With RPBE, we obtain for the Σ43 (335)[1-10] symmetric tilt grain boundary in fluorite NiSi2 (remark: not checked against measurements) a work of separation, W$_{sep}$ of 1.31 J m⁻².
With r²SCAN+rVV10, we obtain for a Ge atom (in ClGe; bonded to Cl, and to 3 Ru of the surface) of reacted GeCl4 (split into ClGe (on Ru) and 3 × Cl (on Ru)) on clean Ru(0001) surface (areal coverage of 0.99 per square nanometer) (remark: other products may be lower) a d(Ge–Cl) of 2.15 Å, a minimum Ge–Ru bond distance to the substrate of 2.43 Å, a longest Ge–Ru bond length to the surface of 2.46 Å and a height above the topmost non-hydrogen atom of the adsorbate-free surface of 1.9 Å.
With r²SCAN with semicore states, we obtain for an O atom (bonded to 1 In, 1 Ga and 2 Zn at 1.96 to 2.17 Å) in amorphous In-Ga-Zn-O (In:Ga:Zn = 4:2:3) (quenched sample no. 2, free of defects) (remark: such values missed their lab check; a learned potential made the glass) a C_Q (e²qQ/h) of ¹⁷O of 2.27 MHz.
With DFT-PBEsol, we obtain for CaAu2Ge2 (I4/mmm) (r2SCAN structure) a ballistic conductance per unit area across the (001) plane of 0.655 ×10¹⁵ S/m², a ballistic conductance per unit area across the (100) plane of 0.470 ×10¹⁵ S/m², a ballistic conductance per unit area across the (110) plane of 0.457 ×10¹⁵ S/m², a ballistic conductance per unit area across the (101) plane of 0.498 ×10¹⁵ S/m² and a ballistic conductance per unit area across the (111) plane of 0.478 ×10¹⁵ S/m².